Computed values

- K2EuNb6F18 (R-3): r²SCAN heat of formation -3.13 eV per atom
- Mg3Rh3Bi (R-3m): r²SCAN abs. cross section per particle volume (small sphere in water, 400–700 nm) 23 μm²/μm³, abs. cross section per particle volume (small sphere in water, 700–1350 nm) 4.9 μm²/μm³
- CsEuBrCl2 (P4/mbm): r²SCAN+rVV10 VBM offset between the two spin channels 4.36 eV, spin splitting between the conduction band edges 0.19 eV
- SrCa2Zn (P4mm): r²SCAN (remark: metallic, and in good metals electrons carry most of the heat) bulk-to-shear modulus ratio 1.53, compressional wave velocity 3.84 km s⁻¹, transverse sound velocity 2.27 km s⁻¹, average acoustic velocity 2.51 km s⁻¹, Debye characteristic temperature 226 K, minimum lattice thermal conductivity 0.43 W/m·K
- InTa4Te6Se2 (Imm2): r²SCAN+rVV10 electron effective mass m* 1.90 m_0
- La2Au4Al3 (Cmce): r²SCAN La 5d partial density of states at the Fermi level per eV per La atom 0.84, La 4f partial density of states at the Fermi level per eV per La atom 0.085, Au 5d partial density of states at the Fermi level per eV per Au atom 0.091, Al 3p partial density of states at the Fermi level per eV per Al atom 0.41
- Ag2Ga5 (C2/m): r²SCAN real part ε_1 of the complex permittivity for 633 nm light -30, dielectric loss factor ε″ at 633 nm wavelength 28
- VPt8Zn2 (C2/m): r²SCAN ρ × λ (worst axis) 22.5 ×10⁻¹⁶ Ω m²
- C16H16N2O4Zn (P2/c): r²SCAN+rVV10 bulk modulus 12 GPa
- wurtz-stannite Cu2CdSiS4: r²SCAN occupied S 3p band center relative to the valence band maximum -4.17 eV
- Hf5GaSb3 (P6_3/mcm): r²SCAN Hf 5d partial density of states at the Fermi level per eV per Hf atom 0.50, Ga 4s partial density of states at the Fermi level per eV per Ga atom 0.012, Ga 4p partial density of states at the Fermi level per eV per Ga atom 0.11, Sb 5s partial density of states at the Fermi level per eV per Sb atom 0.014, Sb 5p partial density of states at the Fermi level per eV per Sb atom 0.079
- Sc3SeBr4Cl3 (P3m1): r²SCAN+rVV10 occupied Cl 3p band center relative to the valence band maximum -2.38 eV
- Li2PbTa2O7 (I4/mmm): r²SCAN nearest-neighbour bond length d(Ta–O) 1.87 Å, nearest-neighbour bond length d(Li–O) 2.06 Å, nearest-neighbour bond length d(Pb–O) 2.79 Å
- Sr2Ni2ZrS5 (C2/m): r²SCAN elastic stiffness C44 30.3 GPa, elastic stiffness C55 29.6 GPa, elastic stiffness C66 49.1 GPa, elastic stiffness C15 -0.3 GPa, elastic stiffness C25 -4.2 GPa, elastic stiffness C35 -6.8 GPa
- Sr2GaGe3 (Cm): r²SCAN N(E_F) 0.33 per eV per atom
- KGd2CuS4 (Cmcm): r²SCAN 3p orbital population per K atom (occupied states) 6.0, occupied K 3p band center relative to the valence band maximum -13.56 eV, 5d orbital population per Gd atom (occupied states) 1.8, 4f orbital population per Gd atom (occupied states) 7.1, occupied Gd 4f band center relative to the valence band maximum -4.85 eV, 3d orbital population per Cu atom (occupied states) 9.7
- Cs2Co3FeF12 (R-3m): r²SCAN+U Cs-site V_zz -0.17 ×10²¹ V/m², Cs quadrupolar asymmetry parameter η_Q 0.00, size of the Cs NMR quadrupolar coupling C_Q 0.014 MHz, frequency of the uppermost Cs NQR line 0.003 MHz, Co-site V_zz -11.1 ×10²¹ V/m², Co quadrupolar asymmetry parameter η_Q 0.75
- C28H18Eu2N4O16S2 (P-1): r²SCAN+rVV10 bulk modulus 28 GPa
- CaNi2GeSi (I4mm): r²SCAN spectral position of the reflectivity minimum 470 nm, reflectivity at the dip wavelength 38 %
- Sc3NiAl3Ge2 (P-62m): r²SCAN bulk modulus 108 GPa
- Rb2IF7 (C2/c): r²SCAN calculated smallest direct gap including spin–orbit coupling (SOC) 3.87 eV
- FrBaSb (Pnma): r²SCAN+rVV10 heat of formation -0.99 eV per atom
- PuPtH6 (R-3m): r²SCAN magnitude of m_s(Pu) with SOC 4.79 μ_B
- HfZr5Al3 (P6_3/mcm): r²SCAN absorptive part ε_2 of the interband dielectric function averaged from 800 to 2500 nm 24
- CoNi9Pt2 (P4/mmm): r²SCAN magnetization M 0.81 μ_B/atom
- C15H13ClNO2PSe (P-1): HSE06 calculated band gap 3.83 eV
- Rb5AuO2Se (P4/mmm): r²SCAN+rVV10 4p orbital population per Se atom (occupied states) 5.4, occupied Se 4p band center relative to the valence band maximum -1.17 eV
- CaMgGe (P4/nmm): r²SCAN hole eff. mass (ab plane) 0.22 m_0, hole effective mass along c 25 m_0
- Ti5Ta (Cm): r²SCAN largest sphere-integrated spin magnetisation 0.46 μ_B
- K3Bi3US8 (R-3m): r²SCAN+rVV10 electron density-of-states effective mass 4.8 m_0, effective DOS N_c (T = 300 K) 2.6e+20 cm^-3, energy offset of the next same-spin conduction band 0.00 eV, hole effective mass m_p* 21 m_0, DOS effective mass m*_DOS (holes) 11 m_0, VB effective density of states at 300 K 8.9e+20 cm^-3
- Li3MnH7 (Cm): r²SCAN shifted to the HSE06 gap refractive index at 589 nm normal to the ab plane 1.93, index of refraction for a-polarized light (589 nm) 2.02, refractive index along the b axis at 589 nm 2.03
- Mg2Pt3Cu (Cmmm): r²SCAN plasma frequency 6.33 eV, RMS Fermi velocity 8.91 ×10⁵ m/s, bulk resistivity × electron mean free path 11.4 ×10⁻¹⁶ Ω m², min. plasma freq. 6.00 eV, largest principal value of ω_p 6.77 eV, ρ_0λ along the best axis 9.92 ×10⁻¹⁶ Ω m²